First-principles data

trigonal Ca2Au2AsSb [P3m1] was studied in SevenNet-0 (machine-learned potential), where its shear modulus (Hill average) equals 13.35 GPa, its Young's modulus (Hill average) equals 36.54 GPa, its elastic constant C11 equals 89.86 GPa, its elastic constant C12 equals 67.27 GPa, its elastic constant C13 equals 31.68 GPa and its elastic constant C33 equals 40.16 GPa. Within PBEsol+DMFT, monoclinic ZrVS4 [Pc] is found to have a largest lasting moment of a d shell in the paramagnet of 1.090 μB and a largest instantaneous moment of a d shell of 1.966 μB.